Within DFT-LDA, BaSrZrNbO6 in #99 ((100) in-plane biaxial strain of -2.4%) is found to have a density of states within about 0.2 eV of the Fermi level of 0.202 states/eV per atom.
Within r2SCAN meta-GGA, PdAuAg6 in P4/mmm is found to have a density of states within about 0.2 eV of the Fermi level of 0.220 states/eV per atom.
CuSbSe2 in R-3m was studied in DFT (PBEsol), where its density of states within about 0.2 eV of the Fermi level equals 0.241 states/eV per atom and its mean Fermi velocity equals 6.402 10⁵ m/s.
Within PBE+D3, Ag4In in #187 is found to have a density of states within about 0.2 eV of the Fermi level of 0.245 states/eV per atom.
Within DFT (PBEsol), hcp Tc in P63/mmc is found to have a density of states within about 0.2 eV of the Fermi level of 1.006 states/eV per atom, a Drude plasma energy (mean over directions) of 8.067 eV, a Drude plasma energy (in the basal plane) of 7.492 eV, a Drude plasma energy (along c) of 9.110 eV, a resistivity times mean free path, ρλ (mean over directions) of 4.923 10⁻¹⁶ Ω m² and a resistivity times mean free path, ρλ (in the basal plane) of 5.650 10⁻¹⁶ Ω m².
Within r2SCAN meta-GGA, VMo3P4 in #25 is found to have a density of states within about 0.2 eV of the Fermi level of 0.527 states/eV per atom.
VPtTe4 in #10 was studied in r2SCAN+rVV10, where its density of states within about 0.2 eV of the Fermi level equals 0.435 states/eV per atom, its spin polarisation near the Fermi level equals 26.46 % and its largest spin moment on one atom equals 1.858 μB.
Within DFT-LDA, TiW4 in C2/m is found to have a density of states within about 0.2 eV of the Fermi level of 0.584 states/eV per atom.